First-principles data

MGGAC predicts that Cl(O) (site 1 of 2) in FFeO4S (C2/c, #15) (substitution level 1/16) (remark: not the ground state) has a total spin magnetic moment of the cell of 19 Bohr magnetons and a largest on-site spin moment of 4.222 Bohr magnetons.